DFT results

DFT (PBEsol) predicts that Mg₂LaAgF₈ in I4/mmm, tetragonal (remark: without LO-TO splitting) has a top zone-centre optical mode of 454 1/cm.

DFT (PBEsol) gives ScPt₂Al in P6₃/mmc, hexagonal an elastic tensor component C33 of 242.8 GPa, an elastic tensor component C44 of 52.33 GPa, a ν_H of 0.362, a longitudinal sound velocity v_l (polycrystalline) of 4.500 km s⁻¹, a transverse sound velocity v_t of the polycrystalline aggregate of 2.094 km s⁻¹ and a Debye temperature from elastic wave velocities of 274.6 K.

HSE06 hybrid DFT predicts that Ti₄Ga₃Hg in I4/mmm, tetragonal (with the lattice vectors of Ti₄Cu₃Hg) has an average DOS within approximately ±0.2 eV of the Fermi level of 0.454 states/eV per atom.

HSE06 hybrid DFT predicts that CrSi₂ in Fddd, orthorhombic has a computed band gap of 0.75 eV. Measurements on CrSi2 (P6222) find a band gap of 0.34 eV (300 K, bulk sample).